Simulation summary

- amorphous InGaZnO4 of low density (5.24 g/cm³), O atom (bonded to 1 In and 2 Ga; 2.92 Å from the defect) at an O vacancy holding one H (charge -1; as H on metal; the missing O was bonded to 2 Ga and 1 Zn; nearest metals Ga at 1.4 Å, Ga at 1.4 Å, Zn at 1.9 Å, Ga at 3.8 Å and In at 3.8 Å): LAK on r2SCAN geometries (remark: such values missed their lab check; a learned potential made the glass; metals trap two of the electrons, and in HSE06 such forms are almost never as stable as charge +1) quadrupole coupling C_Q of ¹⁷O 5.44 MHz